Computed values

AgBiS2 (P3121) by r²SCAN => mass per unit volume 6.79 g/cm³, energy relative to competing phases -2 meV atom⁻¹, atomisation energy per atom 3.09 eV atom⁻¹; vs expt.: AgBiS2 (matildite, P-3m1): density 6.99 g/cm³ (calculated from cell, X-ray)
MgBeO2 (I-42d), temperature: 300, grain: 20 by Boltzmann equation in r²SCAN+rVV10 => mean κ_lat at T = 300 K obtained by solving the phonon Boltzmann equation with r2SCAN force constants 33.07 W m⁻¹ K⁻¹, lowest principal lattice thermal conductivity at 300 K from the phonon Boltzmann equation with r2SCAN force constants 30.14 W m⁻¹ K⁻¹, κ_ph anisotropy ratio (max/min, 300 K, r2SCAN-BTE) 1.15, average phonon linewidth-to-frequency ratio at 300 K from the Boltzmann transport equation with r2SCAN 0.60 %, off-diagonal share of the lattice thermal conductivity at 300 K from r2SCAN Boltzmann transport 1.34 %, average lattice thermal conductivity at 300 K for a grain size of 20 nm (r2SCAN+rVV10) 11.4 W m⁻¹ K⁻¹
BPH₄ (#59) by HSE06 => calculated E_g^dir 6.11 eV
rhombohedral barium titanate, (213̄1) face by r²SCAN => surface energy per unit area 1.15 J/m2
Fe₂RuTe₃Se₃ (#31) by r²SCAN+rVV10 => shear modulus of elasticity 84 GPa, Young modulus 204 GPa
CaInO₂ (#166) by r²SCAN, for the best-conducting or the mean polarisation => photon energy at which the interband ε_2 reaches 1 for the best-conducting or the mean polarization 4.23 eV, lowest plasmon energy ħω_p (highest-conductivity or averaged polarization) 1.48 eV
NiPd(BO3)2 (R-3) by r²SCAN+U => formation energy from the elements -1.77 eV atom⁻¹
Ni₃Be₂Zn (#164) by r²SCAN => mass per unit volume 7.34 g/cm³, energy relative to competing phases 84 meV atom⁻¹, atomisation energy per atom 4.15 eV atom⁻¹, total density of states (TDOS) at E_F 0.42 per eV per atom
MgNiO₂ (#166), temperature: 300 by r²SCAN+U (remark: without scattering by spins) => phonon thermal conductivity κ_ph in the direction where it is highest, from the Boltzmann equation with r2SCAN+U at 300 K 27.39 W m⁻¹ K⁻¹, average κ_L at 300 K without isotope scattering (r2SCAN+U, phonon BTE) 27.40 W m⁻¹ K⁻¹, a-axis lattice thermal conductivity κ_lat at 300 K (r2SCAN+U, phonon BTE) 27.39 W m⁻¹ K⁻¹, lattice thermal conductivity along the b axis at 300 K (BTE, r2SCAN+U) 27.39 W m⁻¹ K⁻¹, lattice thermal conductivity along the c axis at 300 K (BTE, r2SCAN+U) 22.71 W m⁻¹ K⁻¹
TlCuO (#87), temperature: 300 by Boltzmann equation in PET-MAD, on a structure that the potential relaxed and DFT didn't => mean LTC at 300 K (phonon Boltzmann equation, machine-learned force field) 0.71 W m⁻¹ K⁻¹, highest principal lattice thermal conductivity at 300 K from the Peierls–Boltzmann equation with a machine-learned force field 0.80 W m⁻¹ K⁻¹, Boltzmann-transport lattice thermal conductivity κ_l along the poorest-conducting direction at 300 K from a machine-learned force field 0.67 W m⁻¹ K⁻¹, ratio of maximum to minimum directional lattice thermal conductivity at 300 K from the Boltzmann transport equation with a machine learning interatomic potential 1.20, average isotopically pure lattice thermal conductivity at 300 K (BTE, machine-learning potential) 0.72 W m⁻¹ K⁻¹, average phonon linewidth-to-frequency ratio at 300 K from the Boltzmann transport equation with a machine-learned interatomic potential 5.57 %
Cu₃Sn₄ (#166) by r²SCAN, from the Fermi surface => mean plasma frequency 7.32 eV
Ba₂LaGaTe₃Se₂ (#46), (121) face by r²SCAN (remark: perhaps lowered by a distortion) => surface energy per unit area 0.40 J/m2
Na2SbAsSe4 (C2) by HSE06 => calculated E_g^dir 1.15 eV
Nb₆V₃O₁₁ (#164) by r²SCAN => V/N 11.4 Å³/atom
Hf₂BeSi (#38), (100) face by r²SCAN => surface energy per unit area 2.46 J/m2
RbKSi₆As₆ (#6), bands: hse06, direction: fastest, kelvin: 300, field: 100, length: 50 by ensemble Monte Carlo (on r²SCAN's valleys corrected by HSE06) (remark: with couplings borrowed from higher states) => maximum of the electron velocity–field curve 1.14 10⁷ cm/s, field E at which electron v_d reaches 90% of v_max 61 kV/cm, electron drift velocity under an applied field of 100 kV/cm 1.14 10⁷ cm/s, average electron energy at 100 kV/cm 0.141 eV, electron ⟨v⟩ over the first 50 nm travelled at F = 100 kV/cm 1.25 10⁷ cm/s, electron drift mobility in the field direction from Monte Carlo simulation 300 cm²/(V s)